First-principles data

v2-sregTM gives CeNi2Ge2 [I4/mmm] a DOS within ~0.2 eV of EF of 1.201 states/eV per atom, a spin polarization around the Fermi energy of 30.80 % and a largest local magnetic moment (spin contribution) of 0.557 μ_B.

r²SCAN predicts that a neutral vacancy on the Ag sublattice in LaAu₂AgAl₂ [#164] (24-atom cell) has a DOS within ~0.4 eV of EF of 0.482 states/eV per atom.

PBEsol predicts that the (010) PtNi₃Si₄ surface [#11] (8.5 Å film) has a DOS within ~0.2 eV of EF of 0.323 states/eV per atom.

MACE-MPA-0 (machine-learned potential) gives a neutral Ge self-interstitial in BaGa₂Ge₂ [#63] (30-atom cell, from the pure elements) a formation energy of 1.27 eV.

HSE06 predicts that InGa₂Sn [#129] (remark: doubtful: it includes the strain energy of another functional's geometry) has an E_form of 0.11 eV atom⁻¹.

HSE12s predicts that YHfGe [P4/nmm] has a DOS within ~0.4 eV of EF of 0.588 states/eV per atom.

HSE06 predicts that SbGaO₂Se [#99] has a computed band gap of 1.59 eV.

PBEsol+DMFT predicts that Zn incorporated on the Co sublattice in B2 cobalt monosilicide (3.12% Zn) has a largest lasting magnetic moment of any d shell in the paramagnetic regime of 0.268 μ_B and a max. instantaneous d moment of 1.317 μ_B.

PBEsol gives the (010) K₂HOCl surface [#11] (8.3 Å film) a computed band gap of 3.56 eV.

r²SCAN predicts that CaZnO2 [Pnma] has a conduction-band effective mass of 0.36 mₑ.

MACE-MPA-0 (machine-learned potential) predicts that SrCo₂Ga₅ [#71] (remark: without LO-TO splitting) has a top zone-centre optical mode of 301 cm-1.

PBEsol predicts that the (112̄0) CoCuIn₃ surface [#156] (4.4 Å film) has a surface energy γ of 1.02 J/m².